DFT results

[r²SCAN+SOC] BaCuBiSe3 (P21/m), (010) surface, 4.2 Å film: ionization energy = 4.4 eV
[HSE] Mg₃Y₃IrAgCu (P3), neutral Ag-on-Mg antisite defect, supercell of 27 atoms: density of states within about 0.4 eV of the Fermi level = 0.623 states/eV per atom